amorphous In-Zn oxide (In:Zn = 1:2), O atom (of a hydroxyl; neighbours In at 2.18 Å (which has 6 O), In at 2.19 Å (6 O); H at 0.967 Å; 0.97 Å from the defect) at an O vacancy holding two H (charge +2; as one H on metal and a hydroxyl; the missing O was bonded to 2 In and 2 Zn; nearest metals Zn at 1.9 Å, In at 2.4 Å, Zn at 2.7 Å, In at 2.7 Å and Zn at 3.1 Å) by LAK on r2SCAN geometries (remark: such values missed their lab check; a learned potential made the glass) -> nuclear quadrupole coupling constant C_Q of ¹⁷O -6.88 MHz, EFG asymmetry parameter η 0.56
a-In-Ga-O (cation ratio In:Ga = 2:1), O atom (bonded to 1 In and 2 Ga; 3.93 Å from the defect) at an O vacancy holding two H (charge +2; as one H on metal and a hydroxyl; the missing O was bonded to 2 In and 1 Ga; nearest metals Ga at 1.9 Å, In at 2.2 Å, In at 2.2 Å, In at 3.4 Å and In at 3.7 Å) by LAK on r2SCAN geometries (remark: such values missed their lab check; a learned potential made the glass) -> nuclear quadrupole coupling constant C_Q of ¹⁷O 5.81 MHz
a-In-Ga-O (cation ratio In:Ga = 1:5), O atom (bonded to 3 Ga at 1.88 to 2.07 Å), quenched sample no. 3, free of defects by LAK on r2SCAN geometries (remark: such values missed their lab check; a learned potential made the glass) -> nuclear quadrupole coupling constant C_Q of ¹⁷O 5.01 MHz
amorphous In-Ga-Zn-O (In:Ga:Zn = 1:4:1), O atom (bonded to 2 In and 1 Ga; to 2 In and 2 Ga without the defect; 2.90 Å from the defect) at an O vacancy (charge +2; the missing O was bonded to 1 In, 2 Ga and 1 Zn; nearest metals In at 2.4 Å, Ga at 2.5 Å, Zn at 2.7 Å, Ga at 2.8 Å and Zn at 3.2 Å) by HSE06 on r2SCAN geometries (remark: such values missed their lab check; a learned potential made the glass; includes a lasting rearrangement of the glass) -> nuclear quadrupole coupling constant C_Q of ¹⁷O 5.06 MHz
amorphous In-Ga-Zn-O (In:Ga:Zn = 2:3:1), O atom (bonded to 2 In and 1 Ga; 3.38 Å from the defect) at an O vacancy (charge +2; the missing O was bonded to 1 In, 1 Ga and 1 Zn; nearest metals Zn at 2.3 Å, In at 2.4 Å, Ga at 2.6 Å, In at 3.0 Å and In at 3.2 Å) by LAK on r2SCAN geometries (remark: such values missed their lab check; a learned potential made the glass; includes a lasting rearrangement of the glass) -> nuclear quadrupole coupling constant C_Q of ¹⁷O 2.75 MHz
amorphous In-Ga-Zn oxide (In:Ga:Zn = 10:1:1), O atom (bonded to 3 In; 3.71 Å from the defect) at interstitial H (charge -1; as a hydroxyl; nearest metals In at 2.3 Å, Zn at 2.4 Å, In at 2.5 Å, In at 2.7 Å and In at 2.9 Å) by LAK on r2SCAN geometries (remark: such values missed their lab check; a learned potential made the glass; it may ionize in a larger cell; metals trap two of the electrons, and in HSE06 such forms are almost never as stable as charge +1; includes a lasting rearrangement of the glass) -> nuclear quadrupole coupling constant C_Q of ¹⁷O 4.27 MHz
a-In-Zn-O (cation ratio In:Zn = 2:1), O atom (bonded to 2 In and 2 Zn; to 3 In and 1 Zn without the defect; 3.22 Å from the defect) at interstitial H (charge -1; as a hydroxyl; nearest metals Zn at 2.5 Å, In at 2.6 Å, In at 2.6 Å, Zn at 2.7 Å and In at 2.9 Å) by HSE06 on r2SCAN geometries (remark: such values missed their lab check; a learned potential made the glass; it may ionize in a larger cell; metals trap two of the electrons, and in HSE06 such forms are almost never as stable as charge +1; includes a lasting rearrangement of the glass) -> nuclear quadrupole coupling constant C_Q of ¹⁷O 2.76 MHz
amorphous In-Ga-Zn-O (In:Ga:Zn = 1:1:2), O atom (of a hydroxyl; neighbours Zn at 2.04 Å (which has 5 O), Ga at 2.10 Å (5 O), Zn at 2.15 Å (5 O); H at 0.973 Å; 0.97 Å from the defect) at interstitial H (charge -1; as a hydroxyl; nearest metals Zn at 2.5 Å, Ga at 2.5 Å, Zn at 2.6 Å, Ga at 2.7 Å and Zn at 2.8 Å) by LAK on r2SCAN geometries (remark: such values missed their lab check; a learned potential made the glass; metals trap two of the electrons, and in HSE06 such forms are almost never as stable as charge +1; includes a lasting rearrangement of the glass) -> nuclear quadrupole coupling constant C_Q of ¹⁷O -6.10 MHz, EFG asymmetry parameter η 0.42